{"formula": "ZnAlBO4", "sg": "I-4", "case": "-0.8% (001) biaxial strain", "xc": "vdW-DF-cx", "volume [Å³/atom]": 10}